Simulation summary

When a surface Si atom (bonded to 3 Co and 3 Si, and to O of the adsorbate; 0.2 Å below the adsorbate-free surface's top heavy atom) beside intact adsorbed CF3COOH on pristine CoSi2(111) terminated by a complete Si–Co–Si triple layer (surface coverage 0.91 nm⁻²) is calculated with PBEsol ΔSCF on r2SCAN+rVV10 geometries (remark: its lab check passed, but had no case like this; at best metastable, as a reacted form is lower), the core-level Si 2p3/2 binding energy (from the Fermi level, calibrated to one measured line) is 99.89 eV and the core-level Si 2p3/2 binding-energy shift (relative to the substrate's own line) is 0.31 eV.
When the MoOCl4 + SiI3 → MoOCl3 + SiClI3 reaction with all species adsorbed on the Si-terminated (112) surface of the tetragonal phase of MoSi2 is calculated with optB88-vdW//rev-vdW-DF2 (remark: this method puts whole depositions too far uphill; the surface itself rearranges; an adsorbate has partly split), the reaction energy (each species adsorbed separately) is -0.89 eV.
We ran r2SCAN on r2SCAN+rVV10 geometries on a C atom (in C4F5; bonded to 2 F and C) of reacted hexafluorobutadiene (split into C4F5 (on Hf and O) and F (on Hf)) on bare (-111) surface of monoclinic HfO2 (surface coverage 0.76 nm⁻²) (remark: other products may be lower) and found that its Bader charge of C (ground state) is 1.41 e.
When the reaction Hf(NMe2)4 → Hf(NMe2)3* + NMe2* (Hf(NMe2)4 = tetrakis(dimethylamido)hafnium) at a full inhibitor layer of chlorotrimethylsilane (bound by SiMe3Cl → SiC3H9* + Cl*; 2.0 per nm²) on bare W(110) (1.48 nm² cell, gas at 10 Pa) is calculated with transition-state theory on rev-vdW-DF2//r2SCAN+rVV10 (remark: not checked against measurements; from a constrained structure, not a true saddle; the inhibitors move aside, over an unknown barrier; with estimated vibrations), the log10 of the rate constant of the reaction from the adsorbed state in s⁻¹ (250 °C) is -0.2.
When an O atom (bonded to 2 In, 1 Ga and 1 Zn; 3.12 Å from the defect) at interstitial H (charge -1; as H on metal; nearest metals In at 1.7 Å, Ga at 2.4 Å, In at 2.6 Å, In at 3.1 Å and In at 3.2 Å) in InGaZnO4 (amorphous) is calculated with DFT (r2SCAN) (remark: such values missed their lab check; a learned potential made the glass; usually not the lowest form at this charge; the sign means little, as η is near 1), the quadrupole coupling C_Q of ¹⁷O is -2.61 MHz and the field-gradient asymmetry η is 0.99.
We ran hybrid DFT (HSE06) on interstitial Mg in Cu2O (Pn-3m) (remark: this charge state isn't settled) and found that its distance from the Mg atom to its nearest neighbour, O (charge +2) is 2.02 Å, its distance from the Mg atom to its nearest neighbour, O (charge +1) is 2.01 Å and its distance from the Mg atom to its nearest neighbour, O (charge 0) is 2.01 Å.
When the gas-phase DEA reaction IrClBr2 + e⁻ → IrClBr + Br⁻ is calculated with CCSD(T)//ωB97X-D3(BJ) (remark: not checked against measurements), the thermochemical threshold energy at 0 K is -1.27 eV.
We ran RPBE//rev-vdW-DF2 on the reaction CH3CHOH* → CH2CHOH* + H* on Ru(0001) and found that its activation barrier from the adsorbed reactant is 0.60 eV.